Computed values

MEAM (force field) run on Pt-Ni compound Pt2Ni in I41/amd, (001)-oriented surface, 22.8 Å film finished: surface energy = 2.15 J/m²
r2SCAN meta-GGA run on yttrium chromium manganese oxide Y2CrMnO6 in P21/c, (010)-oriented surface, 11.3 Å film (remark: not the ground state) finished: surface energy = 1.36 J/m²
DFT (PBEsol) run on NaBeP in P4/nmm, (101) surface, 13.0 Å film finished: surface energy = 0.83 J/m²
WC run on indium gallium telluride InGaTe3 in C2, (100)-oriented surface, 12.8 Å film (remark: doubtful: it includes the strain energy of another functional's geometry) finished: surface energy = 0.30 J/m²
PET-OMat-S (machine-learned potential) run on Ta-W compound TaW in Fd-3m, (110)-oriented surface, 9.1 Å film finished: surface energy = 2.70 J/m²
r2SCAN+SOC run on Cs2PbZn2S4 in C2/m, (010) surface, 8.1 Å film (remark: doubtful: it includes the strain energy of another functional's geometry) finished: surface energy = 0.30 J/m²
r2SCAN meta-GGA run on calcium tungsten oxide Ca2WO5 in C2, (001)-oriented surface, 21.5 Å film finished: surface energy = 0.68 J/m²
HSE06 hybrid DFT run on Mg-La-Zn-Sn compound Mg2LaZn2Sn2 in R-3m, (11-20)-oriented surface, 7.0 Å film (remark: doubtful: it includes the strain energy of another functional's geometry) finished: surface energy = 0.63 J/m²